Calculated properties

Mn-doped 4H-SiC (P6₃mc, 1.3×10²¹ cm⁻³, 2.78% of Si sites substituted), periodic array of neutral dopants, site beside 4 C (quasi-cubic), at the undoped r2SCAN lattice, second-lowest competing form, moved to the site beside 4 C (hexagonal), site symmetry 3m by r2SCAN (remark: not checked against measurements) → excess energy over the preferred structure with the dopant on a site of 3m symmetry 0.65 eV, mean radius R$_1$ of the first coordination shell of Mn 1.914 Å, shortest Mn nearest-neighbor distance 1.910 Å, maximum nearest-neighbour distance of Mn 1.925 Å, off-site displacement of the manganese atom 0.00 Å, total magnetization per dopant atom 1 μB